Q: What does PW91 give for lonsdaleite Ge?
A: The energy relative to the P43212 structure is -126.2 meV/atom.